orthorhombic molybdenum iridium silicide (MoIr₂Si₃) (Pmc2₁, No. 26) by r²SCAN => D(EF) 0.72 per eV per atom
Hf4RuCu (P4/mmm) by r²SCAN => Hf 5d orbital occupancy per atom 3.1, Hf 5d-band center vs. EF (occupied states) -1.74 eV, Ru 4d orbital occupancy per atom 7.4, Ru 4d-band center vs. EF (occupied states) -2.57 eV, Cu 3d orbital occupancy per atom 9.7, Cu 3d-band center vs. EF (occupied states) -3.34 eV